Simulation summary

| compound | case | method | remark | result |
|---|---|---|---|---|
| In-Ga-O in the amorphous phase (In:Ga at. ratio 1:1) | O atom (bonded to 2 In and 1 Ga; 2.71 Å from the defect) at interstitial H (charge -1; as H on metal; nearest metals Ga at 1.5 Å, Ga at 2.6 Å, Ga at 2.9 Å, In at 2.9 Å and Ga at 3.0 Å) | LAK on r²SCAN geometries | such values missed their lab check; a learned potential made the glass; usually not the lowest form at this charge; includes a lasting rearrangement of the glass | ¹⁷O QCC (C_Q) 6.48 MHz |
| In-Ga-O in the amorphous phase (In:Ga at. ratio 1:5) | O atom (bonded to 2 Ga; 2.81 Å from the defect) at interstitial H (charge -1; as H on metal; nearest metals Ga at 1.6 Å, Ga at 2.3 Å, Ga at 2.4 Å, Ga at 2.8 Å and Ga at 3.0 Å) | r²SCAN | such values missed their lab check; a learned potential made the glass; usually not the lowest form at this charge | ¹⁷O QCC (C_Q) -5.90 MHz; asymmetry parameter η of the electric field gradient tensor 0.57 |
| In-Zn-O in the amorphous phase (In:Zn at. ratio 2:1) | O atom (bonded to 3 In and 1 Zn; 3.10 Å from the defect) at an O vacancy with one H 2.5 Å away (charge -1; as H on metal; the missing O was bonded to 4 In; the metals nearest to the vacant site are In at 1.6 Å, In at 1.9 Å, In at 2.4 Å, In at 2.6 Å and Zn at 3.6 Å) | HSE06 on r²SCAN geometries | such values missed their lab check; a learned potential made the glass; it may ionize in a larger cell; metals trap two of the electrons, and in HSE06 such forms are almost never as stable as charge +1 | ¹⁷O QCC (C_Q) 4.83 MHz |
| In-Zn-O in the amorphous phase (In:Zn at. ratio 1:1) | O atom (bonded to 1 In and 3 Zn; 3.17 Å from the defect) at an O vacancy (charge 0; the missing O was bonded to 1 In and 3 Zn; nearest metals In at 1.9 Å, Zn at 2.0 Å, Zn at 2.3 Å, Zn at 2.4 Å and In at 2.9 Å) | LAK on r²SCAN geometries | such values missed their lab check; a learned potential made the glass; it may ionize in a larger cell | ¹⁷O QCC (C_Q) -1.52 MHz |